Simulation summary

FeGdO₆Po (P3̄1c)
functional: r²SCAN+U
electron density-of-states effective mass: 0.73 m_e
effective DOS Nc (T = 300 K): 1.6e+19 per cm³
energy separation to the next conduction band of the same spin: 0.00 eV
separation between Ec↑ and Ec↓: 0.17 eV
mh*: 2.8 m_e
mdh*: 3.2 m_e

AgF₆MgSr (P4₂nm)
functional: r²SCAN
electron density-of-states effective mass: 19 m_e
effective DOS Nc (T = 300 K): 2.1e+21 per cm³
energy separation to the next conduction band of the same spin: 0.00 eV
mdh*: 36 m_e
NV (300 K): 5.5e+21 per cm³
ΔE to next VB (same spin): 0.00 eV